{"compound": "CsMgI3 (cesium magnesium iodide)", "space_group": "P6_3/mmc, #194", "method": "r²SCAN + spin-orbit coupling", "spin splitting of the valence band [meV]": 0.00, "valence-band spin-splitting coefficient α [eV Å]": 0.00, "SOC-induced conduction-band spin splitting [meV]": 0.00, "k-linear conduction-band spin-splitting coefficient [eV Å]": 0.00}
{"compound": "TlSrScCl6 (thallium strontium scandium chloride)", "space_group": "P-31c, #163", "method": "r²SCAN + spin-orbit coupling", "spin splitting of the valence band [meV]": 0.00, "valence-band spin-splitting coefficient α [eV Å]": 0.00, "SOC-induced conduction-band spin splitting [meV]": 0.00, "k-linear conduction-band spin-splitting coefficient [eV Å]": 0.00}